When orthorhombic Pt₂ZrSc₃ (space group #26) is calculated with r2SCAN meta-GGA, the distance between the nearest scandium and platinum atoms is 2.67 Å and the distance between the nearest zirconium and platinum atoms is 2.68 Å.